formula; symmetry; system; experiment; functional; remark; calculated band gap [eV]
(110)-oriented BiInPt2Ti2 surface; I-42d, no. 122; 6.6 Å film; -; DFT (PBEsol); -; 0.0
Cu2Ba2O3; P-1, no. 2; -; -; r2SCANh; -; 3.1
CuPdHf; P4/mmm, no. 123; -; -; HSE06 hybrid DFT; -; 0.0
InSb3Se2Te4; Pm; -; -; rev-vdW-DF2; doubtful: the gap is so narrow that the bands may be crossed or inverted; 0.1
FePt3Ga; C2/c; (100) surface, 6.5 Å film; -; HSE06 hybrid DFT; -; 0.0
(100)-oriented CoBaSi surface; P4/nmm, no. 129; 3.9 Å film; -; r2SCAN meta-GGA; -; 0.0
Sc4Zr5; I4/mmm; -; -; r2SCAN+D3(BJ)+SOC; -; 0.0
(101)-oriented Ga3NbTi4 surface; I4/mcm, no. 140; 11.2 Å film; -; DFT (PBEsol); -; 0.0
(110)-oriented Zr3HfCN3 surface; P4mm, no. 99; 9.1 Å film; -; r2SCAN+SOC; -; 0.0
(11-20)-oriented AlInBP3 surface; P3m1, no. 156; 7.4 Å film; -; r2SCAN meta-GGA; -; 1.1
(110)-oriented CrSr2BaF8 surface; P-1, no. 2; 7.1 Å film; -; HISS; -; 5.7
TiSn3Te8; R-3m, no. 166; -; -; HSE06+D3(BJ); -; 0.0
UNi2In; Fm-3m; (110) surface, 4.5 Å film; bulk UNi2In (MnCu2Al type, Fm-3m): band gap 0 eV (a metal, no gap); DFT-LDA; -; 0.0
Ag2Ta3; I4/mmm, no. 139; -; -; HISS; -; 0.0
CaTlBr3; P21/m; sheet, 1 layer; -; HSE06 hybrid DFT; -; 4.7
irarsite (IrAsS); P213, no. 198; -; -; evGW0@PBEsol; -; 2.0
W4TaS8Se2; Cm, no. 8; two-dimensional crystal, 1 layer; -; r2SCAN+D3(BJ)-ATM; -; 0.0
Cu2Ba2TeSe2; P-1, no. 2; -; -; B3PW91; doubtful: a reported test of magnetic order or of stability may not show what is said of it; 1.7
(10-10)-oriented In3Se surface; R-3m, no. 166; 4.5 Å film; -; HISS; -; 0.0
RuCrNb2N2; P4mm, no. 99; -; -; HSE06 hybrid DFT; -; 0.0
Zn2YGe2; Cmcm, no. 63; -; -; HSE06 hybrid DFT; -; 0.0
(010)-oriented Al5PAsSb3 surface; Imm2, no. 44; 6.3 Å film; -; HSE06 hybrid DFT; -; 0.4
(0001)-oriented CmCl3 surface; P63/m, no. 176; 8.2 Å film; -; HSE06 hybrid DFT; -; 5.5
CoIrHfSc; F-43m, no. 216; -; -; HSE06 hybrid DFT; -; 0.0
ScSe2; P-1, no. 2; two-dimensional crystal, 3 layers; -; HISS+SOC; -; 2.5
Cu2MgSnSTe3; Cm; -; -; HSE06 hybrid DFT; -; 1.1
TiHfS4; Imma, no. 74; -; -; DFT (PBEsol); -; 0.0
Y2ScGa6; P6/mmm; (10-10) surface, 12.7 Å film; -; HISS; -; 0.0
(001)-oriented NiPt8 surface; I4/mmm, no. 139; 7.7 Å film; -; optB88-vdW; -; 0.0
Al3GaAs2Sb2; Cm, no. 8; -; -; HSE06 hybrid DFT; -; 1.1
Al4CoIr5; -; (110)-oriented film, about 8 Å thick, with Rh for the outermost Co; -; HSE06 hybrid DFT; -; 0.0
MoTiSeTe3; C2/m, no. 12; two-dimensional crystal, 1 layer; -; r2SCAN meta-GGA; -; 0.0